formula  symmetry  theory  mass per unit volume [g/cm³]  avg. NN distance rNN [angstrom]  unit-cell parameter a [angstrom]  unit cell dimension b [angstrom]  c [angstrom]  mean distance d_avg of the 12 nearest atoms from the Hf site [angstrom]
B₃CHf₂  Imm2, #44  r2SCAN meta-GGA  11.58  1.980  3.045  7.181  5.268  2.512